Calculations on the (102) facet of Ir₂ErLa in P4/mmm, no. 123 with PBEsol yield a γ_surf of 1.28 J m⁻².
Calculations on the (113) surface of HfNi4Be2Si2 in P4/mmm (no spin) with r2SCAN yield a γ_surf of 2.13 J m⁻².
Calculations on the (210) facet of Ga₅Mn₂ in P4/mbm, no. 127 with r2SCAN yield a γ_surf of 0.98 J m⁻².
With r2SCAN, we obtain for the (110) facet of Tl₂Sc₆O in Fm-3m, no. 225 a γ_surf of 1.29 J m⁻².
Calculations on the (331) surface of MnFeCoRh in F-43m with r2SCAN yield a γ_surf of 2.46 J m⁻².
With r2SCAN, we obtain for the (041) facet of AlNi₄Th in Cmmm, no. 65 (spin-paired calculation) a γ_surf of 1.88 J m⁻².
Calculations on the (110) facet of SnGa₄ZnBeGeP₈ in Pmn2₁, no. 31 with r2SCAN yield a γ_surf of 0.79 J m⁻².
Calculations on the (311) facet of cubic tantalum nitride with r2SCAN (remark: perhaps lowered by a distortion) yield a γ_surf of 1.20 J m⁻².
With r2SCAN, we obtain for the (01-11) surface of CsK2YNb2O8 in P-3m1 a γ_surf of 0.51 J m⁻².
Calculations on the (30-31) facet of Ni₂Ta₃Th in P6/mmm, no. 191 (spin-paired calculation) with r2SCAN yield a γ_surf of 2.07 J m⁻².
Calculations on the (111) facet of GaPt₆Er in P4/mmm, no. 123 with r2SCAN yield a γ_surf of 1.84 J m⁻².
Calculations on the (001) facet of Ta₄CuNa₇Sb₄O₂₄ in P-4, no. 81 with r2SCAN yield a γ_surf of 1.10 J m⁻².
With r2SCAN, we obtain for the (010) surface of TiRu6Si5 in Cmmm a γ_surf of 1.65 J m⁻².
Calculations on the (12-2) surface of NbW9 in P-1 with r2SCAN yield a γ_surf of 3.44 J m⁻².
Calculations on the (100) facet of Zr₂Hf₂MgCa₃O₁₂ in P4₂/n, no. 86 with r2SCAN yield a γ_surf of 1.27 J m⁻².
Calculations on the (11-21) facet of AlNiY in P-62m, no. 189 (spin-paired calculation) with r2SCAN yield a γ_surf of 1.40 J m⁻².
Calculations on the (100) facet of WTi₃O in Pm-3m, no. 221 with r2SCAN yield a γ_surf of 2.02 J m⁻².
With r2SCAN, we obtain for the (310) facet of Ga₃Mo₄Lu₂C₃ i-MAX phase a γ_surf of 1.90 J m⁻².
With r2SCAN, we obtain for the (100) facet of Ir₆TaEr in P4/mmm, no. 123 a γ_surf of 2.54 J m⁻².
Calculations on the (111) facet of MgGd₃O in Pm-3m, no. 221 with r2SCAN yield a γ_surf of 0.90 J m⁻².
With r2SCAN, we obtain for the (01-12) facet of Ga₃AgLu₂ in P3m1, no. 156 a γ_surf of 1.29 J m⁻².
With r2SCAN, we obtain for the (112) facet of Be₃Ru₄Si in P4/mmm, no. 123 a γ_surf of 2.47 J m⁻².
With r2SCAN, we obtain for the (011) facet of W₇V₂Nb in P2/m, no. 10 a γ_surf of 3.54 J m⁻².
Calculations on the (311) facet of Bi₂GeO₅ in Cmc2₁, no. 36 with r2SCAN yield a γ_surf of 0.78 J m⁻².
Calculations on the (110) facet of RuZr₃ in P4/mmm, no. 123 with r2SCAN yield a γ_surf of 1.69 J m⁻².
With r2SCAN, we obtain for the (110) facet of Sn₃Zn₈PbO₁₆ in P2, no. 3 a γ_surf of 1.16 J m⁻².
Calculations on the (01-12) facet of Sn₂InON₃ in R-3m, no. 166 with r2SCAN (remark: may be polar) yield a γ_surf of 1.65 J m⁻².
With r2SCAN, we obtain for the (021) surface of Sr2BeSi2O7 in C2/c a γ_surf of 1.05 J m⁻².
Calculations on the (101) surface of In4GaN5 in P21 with r2SCAN yield a γ_surf of 1.67 J m⁻².
With r2SCAN, we obtain for the (110) facet of V₃P in I-4, no. 82 a γ_surf of 2.22 J m⁻².
With r2SCAN, we obtain for the (120) facet of Ti₃P in P4₂/n, no. 86 a γ_surf of 2.16 J m⁻².
With r2SCAN, we obtain for the (11-21) surface of Hf6BSb2 in P-62m a γ_surf of 1.84 J m⁻².